## In4AlPSb4 [No. 160]
AM05 results
DOS near EF (about ±0.2 eV): 0.046 states/eV per atom

## InGaAlAs3 [P63mc]
r²SCAN results
crystallographic density Dx: 4.898 g cm⁻³
average distance from each atom to its closest neighbor: 2.487 Å
cell parameter a: 4.100 Å
c-axis lattice parameter: 20.32 Å
⟨d⟩ from the As site to its 4 NNs: 2.522 Å

## AlSn3C3N [No. 6]
GGA-PBEsol results
calculated band gap: 0.89 eV

## ordered AlP0.4Sb0.6 [No. 44]
r²SCAN results
enthalpy of formation: -0.41 eV per atom

## Ti10CdIn [No. 12]
r²SCAN+rVV10 results
volume per atom: 17.6 Å³ per atom

## TiNbWAl [I4/mmm]
PET-OMAD-S (machine-learned potential) results
polycrystalline shear wave velocity: 2.785 km s⁻¹
Debye temperature from elastic constants: 366.5 K

## RbGeP [No. 160]
r²SCAN+rVV10 results
enthalpy of formation: -0.34 eV per atom

## Mg2ZnHgS4 [No. 111]
r²SCAN results
enthalpy of formation: -1.13 eV per atom

## CuNiCrS4 [I222]
HSE results
calculated band gap: 0.00 eV

## BeO [No. 87], +3% (001) biaxial strain
r²SCAN results
remark: without LO-TO splitting
ω_max(Γ): 995 cm⁻¹
measured: unstrained BeO (bromellite, P63mc): highest zone-centre phonon = 1097 cm⁻¹ (Raman)

## RuNi2Ag [No. 166]
r²SCAN results
remark: without LO-TO splitting
ω_max(Γ): 257 cm⁻¹

## HfSn2S2Se4 [No. 156]
r²SCAN+rVV10 results
CBM effective mass: 0.43 mₑ

## HgZn5S3Se3 [P3m1]
r²SCAN results
remark: without LO-TO splitting
ω_max(Γ): 331 cm⁻¹

## CdHgZn6S8 [P3m1]
r²SCAN results
cell parameter a: 3.879 Å
c-axis lattice parameter: 25.76 Å
crystallographic density Dx: 4.758 g cm⁻³
average distance from each atom to its closest neighbor: 2.364 Å

## LaCuAs2 [No. 166]
r²SCAN results
DOS near EF (about ±0.2 eV): 0.488 states/eV per atom
C11: 100.2 GPa
C12: 103.4 GPa
C13: 45.40 GPa
C33: 148.9 GPa
C44: -39.82 GPa

## Mo2NbSb [No. 131]
GGA-PBEsol results
C33: 373.7 GPa
C44: 93.95 GPa
Poisson's ratio (Voigt–Reuss–Hill average): 0.292
longitudinal sound velocity vl (polycrystalline): 6.012 km s⁻¹
polycrystalline shear wave velocity: 3.258 km s⁻¹
Debye temperature from elastic constants: 423.4 K

## BeZn3Se4 [No. 215]
GGA-PBEsol results
highest Γ-point phonon frequency of the simulation cell: 459.9 cm⁻¹
mixing enthalpy with respect to F-43m ZnSe and F-43m BeSe: 15.54 meV/atom

## Sr4SnTe5 [I4/mmm]
evGW0@r²SCAN results
calculated direct band gap: 1.361 eV

## SrPbFeNbO6 [No. 216]
PET-OMat-S (machine-learned potential) results
remark: not the ground state; without LO-TO splitting
ω_max(Γ): 872 cm⁻¹

## ordered MgAs0.5P3.5 [No. 1], biaxially strained by +2% in the (001) plane, cell otherwise fixed
HSE results
remark: without LO-TO splitting
ω_max(Γ): 485 cm⁻¹

## ZrS2Br2 [No. 12]
r²SCAN+D3(BJ) results
enthalpy of formation: -1.54 eV per atom

## HfPbO4 [Pmmm], on the lattice of HfSnO4
DSH results
calculated direct band gap: 3.542 eV

## LiO8 [No. 8], P = 6 GPa
LDA results
volume per atom: 8.5 Å³ per atom

## SrAuIn2Ge [No. 107]
MS-B86bl results
volume per atom: 24.8 Å³ per atom

## Ti5Cu3 [No. 115]
r²SCAN results
crystallographic density Dx: 6.078 g cm⁻³
average distance from each atom to its closest neighbor: 2.505 Å
cell parameter a: 4.824 Å
c-axis lattice parameter: 5.048 Å
first-shell ⟨d⟩ at the Cu site: 2.772 Å

## SiGe3N4O2 [No. 1]
GGA-PBEsol results
enthalpy of formation: -0.90 eV per atom

## RbHS [No. 11], +1.5% (010) biaxial strain
r²SCAN results
cell parameter a: 4.656 Å
b: 5.076 Å
c-axis lattice parameter: 7.002 Å
crystallographic density Dx: 2.428 g cm⁻³
average distance from each atom to its closest neighbor: 1.924 Å
shortest center-to-vertex distance in the S coordination polyhedron: 1.345 Å

## NaCu2PSe4 [No. 121]
r²SCAN+D3(BJ) results
volume per atom: 21.9 Å³ per atom

## Cs2HgBr [No. 63]
HSEsol results
DOS near EF (about ±0.4 eV): 0.379 states/eV per atom

## SrCaNBr [P-3m1]
HSE results
remark: doubtful: it includes the strain energy of another functional's geometry
enthalpy of formation: -1.41 eV per atom

## Ag5BiF8 [No. 12]
GGA-PBEsol results
remark: without LO-TO splitting
ω_max(Γ): 398 cm⁻¹

## ordered Li3Sb0.5As0.5 [No. 164], 2:2 superlattice
GGA-PBEsol results
orientationally averaged electronic relative permittivity εr,∞: 8.039
orientationally averaged refractive index in the long-wavelength limit: 2.835